DFT results

| crystal | theory | remark | result |
|---|---|---|---|
| a single Ir adatom on Cu(111) under 1.5% of biaxial compression | RPBE | not checked against measurements | activation energy for adatom hopping along the easiest direction 0.089 eV |
| single Mo adatom on one layer of pseudomorphic Ag on Ru(0001) | PBEsol | not checked against measurements; the added element's arrangement is assumed | activation energy for adatom hopping along the easiest direction 0.026 eV |
| single Cu adatom on one layer of pseudomorphic Pd on Mo(110) | r2SCAN+rVV10 | not checked against measurements; the added element's arrangement is assumed | activation energy for adatom hopping along the easiest direction 0.319 eV |
| a single Mo adatom on one layer of pseudomorphic Pt on W(110) | PBEsol | not checked against measurements; functionals disagree on its spin; the added element's arrangement is assumed | activation energy for adatom hopping along the easiest direction 1.038 eV; E_a (exchange mechanism, adatom with surface atom) 0.601 eV |